[r2SCAN+rVV10] Mg7SBr12 (R-3): mean Bader charge (Mg) = 1.71 e, mean Bader charge (S) = -1.71 e, mean Bader charge (Br) = -0.86 e
[DFT (r2SCAN)] MnCo3Ga2 (P-3m1): plasma frequency = 2.87 eV, rms Fermi velocity = 2.42 ×10⁵ m/s, resistivity times mean free path = 17.0 ×10⁻¹⁶ Ω m², lowest plasma frequency = 0.57 eV, highest plasma frequency = 3.49 eV, resistivity times mean free path along best axis = 11.5 ×10⁻¹⁶ Ω m²